r2SCAN shifted to the HSE06 gap gives CsB9H14 (P-1) a refractive index at 589 nm in a direction 17° from the a axis of 1.73, a n (λ = 589 nm, E at 20° to b) of 1.80 and a RI at 589 nm (23° from the c axis) of 1.83.

r2SCAN shifted to the HSE06 gap + spin-orbit coupling gives ordered Cs0.5Rb0.5TlTe (P-3m1, No. 164) a n⊥c (λ = 589 nm) of 3.89 and a refractive index for 589 nm light polarised parallel to the c-axis of 3.76.

r2SCAN+rVV10 shifted to the HSE06 gap predicts that Cl6MgNaSb (P-31c, No. 163) has a n⊥c (λ = 589 nm) of 2.02 and a refractive index for 589 nm light polarised parallel to the c-axis of 1.97.

r2SCAN shifted to the HSE06 gap predicts that trimagnesium diphosphide (P42/nmc, No. 137) has a n⊥c (λ = 589 nm) of 2.78 and a refractive index for 589 nm light polarised parallel to the c-axis of 2.76.

r2SCAN+U+rVV10 shifted to the HSE06 gap gives Br5K2MnNa (Cmc21, No. 36) an index of refraction along a at a wavelength of 589 nm of 1.76, a refractive index along the b axis at 589 nm of 1.79 and a refractive index for 589 nm light polarised parallel to the c-axis of 1.78.

r2SCAN+rVV10 shifted to the HSE06 gap gives C11H11N3O3 (P21, No. 4) a refractive index along the b axis at 589 nm of 1.74, an index of refraction along a at a wavelength of 589 nm of 1.97 and a refractive index along c* at a wavelength of 589 nm of 2.42.

r2SCAN+U shifted to the HSE06 gap predicts that Cl4CsU (C2/c, No. 15) has a refractive index for 589 nm light polarised parallel to the c-axis of 0.89, an index of refraction for 589 nm light polarized perpendicular to the bc-plane of 1.77 and a refractive index along the b axis at 589 nm of 1.79.

r2SCAN shifted to the HSE06 gap gives CuLiPuSe3 (Cmcm, No. 63) an index of refraction along a at a wavelength of 589 nm of 2.39, a refractive index along the b axis at 589 nm of 3.17 and a refractive index for 589 nm light polarised parallel to the c-axis of 1.24.

r2SCAN shifted to the HSE06 gap predicts that CuKO2Rb2 (Pnnm, No. 58) has an index of refraction along a at a wavelength of 589 nm of 1.82, a refractive index along the b axis at 589 nm of 1.87 and a refractive index for 589 nm light polarised parallel to the c-axis of 1.84.

r2SCAN+rVV10 shifted to the HSE06 gap gives Br12FeSc7 (R-3, No. 148) a n⊥c (λ = 589 nm) of 2.93 and a refractive index for 589 nm light polarised parallel to the c-axis of 2.90.

r2SCAN+rVV10 shifted to the HSE06 gap predicts that InSnSe3 (P-31m) has a n⊥c (λ = 589 nm) of 4.00 and a refractive index for 589 nm light polarised parallel to the c-axis of 3.36.

r2SCAN+U shifted to the HSE06 gap gives K2Fe(SO4)2·2H2O (P-1) a n (λ = 589 nm, E at 7° to b) of 1.58, a refractive index (589 nm, nearly ⊥ ab plane) of 1.60 and a refractive index at 589 nm for light polarized almost perpendicular to the bc plane of 1.60.

r2SCAN+rVV10 shifted to the HSE06 gap gives Cl8Ga2NaTl (R-3, No. 148) a n⊥c (λ = 589 nm) of 1.80 and a refractive index for 589 nm light polarised parallel to the c-axis of 1.79.

r2SCAN+rVV10 shifted to the HSE06 gap predicts that ordered Cs2RbSb0.5As0.5 (P-6m2, No. 187) has a n⊥c (λ = 589 nm) of 2.10 and a refractive index for 589 nm light polarised parallel to the c-axis of 3.32.

r2SCAN+U shifted to the HSE06 gap predicts that CuHg2NiF8 (P-1) has a n (λ = 589 nm, E at 45° to b) of 1.68, a RI at 589 nm (26° from the c axis) of 1.75 and a n (λ = 589 nm, E at 46° to b) of 1.77.

r2SCAN shifted to the HSE06 gap gives CaCuO12P3Ti (R3c, No. 161) a n⊥c (λ = 589 nm) of 2.39 and a refractive index for 589 nm light polarised parallel to the c-axis of 2.45.

r2SCAN shifted to the HSE06 gap predicts that Li3Rh2S6U (C2/m, No. 12) has a refractive index along the b axis at 589 nm of 1.97, an index of refraction along a at a wavelength of 589 nm of 2.03 and a refractive index along c* at a wavelength of 589 nm of 2.94.

r2SCAN+rVV10 shifted to the HSE06 gap predicts that AgPuRbS3 (Cmcm, No. 63) has an index of refraction along a at a wavelength of 589 nm of 3.51, a refractive index along the b axis at 589 nm of 2.40 and a refractive index for 589 nm light polarised parallel to the c-axis of 4.33.

r2SCAN shifted to the HSE06 gap predicts that CaH4Rb2 (I4/mmm, No. 139) has a n⊥c (λ = 589 nm) of 1.69 and a refractive index for 589 nm light polarised parallel to the c-axis of 1.68.

r2SCAN shifted to the HSE06 gap gives FeGeOSe (Pca21, No. 29) an index of refraction along a at a wavelength of 589 nm of 2.78, a refractive index along the b axis at 589 nm of 2.62 and a refractive index for 589 nm light polarised parallel to the c-axis of 3.05.

r2SCAN+rVV10 shifted to the HSE06 gap gives ordered Na0.5Li0.5ZnCl3 (C2/c, No. 15) a refractive index at 589 nm in a direction 23° from the a axis of 1.72, a refractive index along the b axis at 589 nm of 1.73 and a RI at 589 nm (33° from the c axis) of 1.73.

r2SCAN+rVV10 shifted to the HSE06 gap gives C19H14O2 (P-1, No. 2) a RI at 589 nm (30° from the c axis) of 1.70, a n (λ = 589 nm, E at 33° to b) of 1.90 and a n (λ = 589 nm, E at 63° to b) of 1.98.

r2SCAN shifted to the HSE06 gap gives H6NiRa (R-3m, No. 166) a n⊥c (λ = 589 nm) of 2.12 and a refractive index for 589 nm light polarised parallel to the c-axis of 2.14.

r2SCAN+U shifted to the HSE06 gap gives YCr2MoO6 (R3) a n⊥c (λ = 589 nm) of 2.30 and a refractive index for 589 nm light polarised parallel to the c-axis of 2.29.